Simulation summary

ordered Al0.5Ga0.5N (R-3m, no. 166), (10-10)-oriented surface, 3.4 Å thick layer / DFT (PBEsol) / calculated E_gap: 0.28 eV
PbSiN2 (P3m1), sheet, 2 layers / PBE+D3(BJ) (remark: doubtful) / WF: 5.92 eV